Ba₂Sr₃Mg₂ (Cmmm) | DFT-r2SCAN | plasma frequency 2.13 eV | rms Fermi velocity 3.71 ×10⁵ m/s | resistivity times mean free path 44.3 ×10⁻¹⁶ Ω m² | lowest plasma frequency 1.08 eV | highest plasma frequency 2.55 eV | resistivity times mean free path along best axis 32.4 ×10⁻¹⁶ Ω m²
Rh₂CrAl (P4/mmm) | r2SCAN with spin–orbit coupling | orbital moments (spins along c, Cr) 0.007 μB | orbital moments (spins along a, Cr) 0.005 μB
beta-HfMo2O8 (C2/c), Mo on Hf's site, in the growth that favours it most | r2SCAN with HSE06 band edges (remark: further charges may be stable) | formation energy with Fermi level at valence band top (charge +2) -3.60 eV | formation energy with Fermi level at valence band top (charge +1) -1.17 eV | formation energy with Fermi level at valence band top (charge 0) 1.87 eV
HfMn2Pt5 (I4/mmm) | r2SCAN with spin–orbit coupling | orbital moments (spins along c, Hf) -0.012 μB | orbital moments (spins along c, Mn) 0.037 μB | orbital moments (spins along a, Hf) -0.014 μB | orbital moments (spins along a, Mn) 0.030 μB
Hf₃Ir₂Ga₃ (P6̄2m) | DFT-r2SCAN | quadrupole coupling size (Ir) 476 MHz | highest NQR line (Ir) 238 MHz
TiCrSi (P4/nmm) | r2SCAN with spin–orbit coupling | magnetic anisotropy constant 0.047 MJ/m³ | magnetic anisotropy energy 0.013 meV per magnetic atom
CaTcIrSi₂ (I4̄m2) | DFT-r2SCAN | field gradient Vzz (Ir) 30.2 ×10²¹ V/m² | field gradient's asymmetry (Ir) 0.00 | quadrupole coupling size (Ir) 595 MHz | highest NQR line (Ir) 298 MHz
β-AgBiSe₂, point defect V_Se | DFT-HSE06 (remark: further charges may be stable) | transition level above valence band (+2/0) 0.38 eV | transition level below conduction band (+2/0) 0.34 eV
orthorhombic FeAl₆ (001) contact to rhombohedral GeSb₂Te₄ (0001) | r2SCAN+rVV10 with HSE06 band edges (remark: this method failed a lab check: a barrier's change between two metals on one substrate) | electron barrier 0.15 eV | hole barrier -0.02 eV
CaLa₂Au (P4mm), 197Au Mössbauer resonance | DFT-r2SCAN | quadrupole splitting (Au) -0.95 mm/s | field gradient Vzz (Au) -8.92 ×10²¹ V/m² | field gradient's asymmetry (Au) 0.00
Cs5HgBi2 (C2/c) | r2SCAN+rVV10 | field gradient Vzz (Hg) -42.1 ×10²¹ V/m² | field gradient's asymmetry (Hg) 0.61 | quadrupole coupling size (Hg) 394 MHz | highest NQR line (Hg) 209 MHz
Ag3SnP7 (P21/m), neutral Sn vacancy, Sn-rich | DFT-r2SCAN | formation energy 2.65 eV
ZrSi₂O₆ (C2/c), point defect Zr_Si | r2SCAN with HSE06 band edges | transition level above valence band (-1/-2) 6.70 eV | transition level below conduction band (-1/-2) 0.09 eV
SrCu₂O₂ (I4₁/amd), single point on the r2SCAN geometry | G₀W₀@r2SCAN, plus r2SCAN's shift by spin-orbit coupling | calculated least direct gap 3.22 eV [observed: band gap 3.2 eV (p-type)]
Ba₆AgAs (P3̄1c) | DFT-r2SCAN | spin polarisation at Fermi level -63 %
YMoFe11 (Imm2) | r2SCAN with spin–orbit coupling | orbital moments (spins along c, Mo) 0.011 μB | orbital moments (spins along b, Mo) 0.011 μB